Compound; Case; Theory; Remark; Result
amorphous In-Ga-Zn-O (In:Ga:Zn = 2:2:1); "Zn atom (bonded to 4 O; 2.70 Å from the defect) at interstitial H (charge -1; as a hydroxyl; nearest metals Ga at 2.7 Å, Zn at 2.7 Å, In at 2.9 Å, In at 2.9 Å and In at 3.1 Å)"; r²SCAN; "such values missed their lab check; a learned potential made the glass; metals trap two of the electrons, and in HSE06 such forms are almost never as stable as charge +1"; "C_Q(⁶⁷Zn) 15.8 MHz; electric field gradient asymmetry parameter 0.37"
reduced-density amorphous InGaZnO4 (ρ = 4.75 g cm⁻³); "Zn atom (bonded to 3 O; to 4 O without the defect; 2.47 Å from the defect) at an O vacancy (charge 0; the missing O was bonded to 2 In and 1 Zn; nearest metals In at 2.1 Å, In at 2.2 Å, Zn at 2.5 Å, Zn at 2.8 Å and Zn at 3.6 Å)"; HSE06 on r2SCAN geometries; "such values missed their lab check; a learned potential made the glass"; C_Q(⁶⁷Zn) 58.3 MHz
amorphous In-Ga-Zn oxide (In:Ga:Zn = 2:1:1); "Zn atom (neighbours O at 1.88, 1.89 and 1.90 Å; nearest metal Ga at 2.91 Å; 2.22 Å from the defect) at an O vacancy (charge +2; the missing O was bonded to 2 In and 2 Zn; nearest metals Zn at 2.2 Å, Zn at 2.4 Å, In at 2.5 Å, In at 2.7 Å and Ga at 2.9 Å)"; HSE06 on r2SCAN geometries; "such values missed their lab check; a learned potential made the glass; includes a lasting rearrangement of the glass"; "C_Q(⁶⁷Zn) 60.6 MHz; electric field gradient asymmetry parameter 0.12"
amorphous In-Ga-Zn oxide (In:Ga:Zn = 4:2:3); Zn atom (bonded to 5 O at 1.90 to 2.46 Å), defect-free, quenched sample 5; LAK on r2SCAN geometries; "such values missed their lab check; a learned potential made the glass"; C_Q(⁶⁷Zn) -25.3 MHz
amorphous In-Ga-Zn-O (In:Ga:Zn = 3:1:2); "Zn atom (neighbours O at 1.96, 1.96, 1.98 and 2.08 Å; nearest metal In at 2.88 Å; 2.36 Å from the defect) at interstitial H (charge +1; as a hydroxyl; nearest metals Zn at 2.3 Å, Zn at 2.4 Å, In at 2.6 Å, In at 2.6 Å and In at 2.8 Å)"; HSE06 on r2SCAN geometries; "such values missed their lab check; a learned potential made the glass"; "C_Q(⁶⁷Zn) -21.0 MHz; electric field gradient asymmetry parameter 0.67"
amorphous Ga-Zn oxide (Ga:Zn = 1:5); "Zn atom (bonded to 4 O; 3.92 Å from the defect) at an O vacancy (charge +2; the missing O was bonded to 4 Zn; nearest metals Zn at 2.1 Å, Zn at 2.3 Å, Zn at 2.3 Å, Zn at 2.4 Å and Zn at 2.9 Å)"; HSE06 on r2SCAN geometries; "such values missed their lab check; a learned potential made the glass; the sign means little, as η is near 1"; C_Q(⁶⁷Zn) 15.3 MHz
amorphous In-Zn mixed oxide with a molar In-to-Zn ratio of 1:3; Zn atom (bonded to 4 O at 1.89 to 2.03 Å), defect-free quenched configuration #4; LAK on r2SCAN geometries; "such values missed their lab check; a learned potential made the glass"; C_Q(⁶⁷Zn) -18.4 MHz
amorphous In-Zn mixed oxide with a molar In-to-Zn ratio of 1:1; "Zn atom (bonded to 4 O; 3.19 Å from the defect) at an O vacancy holding one H (charge +1; as H on metal; the missing O was bonded to 1 In and 3 Zn; nearest metals Zn at 1.7 Å, In at 2.2 Å, Zn at 2.4 Å, Zn at 2.5 Å and In at 3.3 Å)"; LAK on r2SCAN geometries; "such values missed their lab check; a learned potential made the glass"; C_Q(⁶⁷Zn) -15.5 MHz
amorphous In-Ga-Zn oxide (In:Ga:Zn = 5:1:6); "Zn atom (bonded to 4 O; 2.59 Å from the defect) at interstitial H (charge -1; as a hydroxyl; nearest metals Zn at 2.1 Å, In at 2.4 Å, Zn at 2.5 Å, Zn at 2.6 Å and Zn at 2.9 Å)"; HSE06 on r2SCAN geometries; "such values missed their lab check; a learned potential made the glass; the structure isn't a minimum in HSE06; it may ionize in a larger cell; metals trap two of the electrons, and in HSE06 such forms are almost never as stable as charge +1; includes a lasting rearrangement of the glass"; C_Q(⁶⁷Zn) -25.7 MHz
amorphous In-Ga-Zn-O (In:Ga:Zn = 1:1:4); "Zn atom (neighbours O at 1.89, 1.90 and 1.90 Å; nearest metal Zn at 3.01 Å; 2.31 Å from the defect) at an O vacancy (charge +2; the missing O was bonded to 1 In and 3 Zn; nearest metals Zn at 2.0 Å, Zn at 2.3 Å, In at 2.4 Å, Zn at 2.6 Å and Zn at 3.3 Å)"; HSE06 on r2SCAN geometries; "such values missed their lab check; a learned potential made the glass"; "C_Q(⁶⁷Zn) 54.5 MHz; electric field gradient asymmetry parameter 0.27"
amorphous In-Zn mixed oxide with a molar In-to-Zn ratio of 1:5; "Zn atom (bonded to 4 O; 3.76 Å from the defect) at an O vacancy holding two H (charge 0; as two H on metals; the missing O was bonded to 3 In; nearest metals In at 2.0 Å, In at 2.3 Å, In at 2.8 Å, Zn at 3.5 Å and Zn at 3.6 Å)"; LAK on r2SCAN geometries; "such values missed their lab check; a learned potential made the glass"; C_Q(⁶⁷Zn) -20.3 MHz
amorphous In-Ga-Zn-O (In:Ga:Zn = 1:3:2); "Zn atom (bonded to 5 O; 3.24 Å from the defect) at an O vacancy (charge 0; the missing O was bonded to 1 In, 1 Ga and 1 Zn; nearest metals Zn at 1.5 Å, Ga at 1.6 Å, In at 2.5 Å, Ga at 3.1 Å and Ga at 3.1 Å)"; r²SCAN; "such values missed their lab check; a learned potential made the glass; the sign means little, as η is near 1"; "C_Q(⁶⁷Zn) -19.8 MHz; electric field gradient asymmetry parameter 0.92"
amorphous In-Ga-Zn-O (In:Ga:Zn = 1:3:6); "Zn atom (bonded to 4 O; 3.66 Å from the defect) at an O vacancy holding two H (charge +2; as one H on metal and a hydroxyl; the missing O was bonded to 1 In, 1 Ga and 2 Zn; nearest metals Ga at 1.9 Å, Zn at 2.0 Å, Zn at 2.2 Å, In at 3.1 Å and Ga at 3.5 Å)"; r²SCAN; "such values missed their lab check; a learned potential made the glass"; "C_Q(⁶⁷Zn) 37.4 MHz; electric field gradient asymmetry parameter 0.43"
amorphous Ga-Zn mixed oxide with a molar Ga-to-Zn ratio of 1:2; Zn atom (bonded to 4 O at 1.91 to 2.05 Å), defect-free quenched configuration #2; LAK on r2SCAN geometries; "such values missed their lab check; a learned potential made the glass"; C_Q(⁶⁷Zn) -23.2 MHz
amorphous In-Ga-Zn-O (In:Ga:Zn = 5:1:3); "Zn atom (bonded to 5 O; 3.91 Å from the defect) at an O vacancy holding one H (charge +1; as H on metal; the missing O was bonded to 2 In and 2 Zn; nearest metals Zn at 1.7 Å, In at 2.5 Å, In at 2.7 Å, Zn at 2.8 Å and Ga at 3.1 Å)"; LAK on r2SCAN geometries; "such values missed their lab check; a learned potential made the glass; includes a lasting rearrangement of the glass"; C_Q(⁶⁷Zn) -16.9 MHz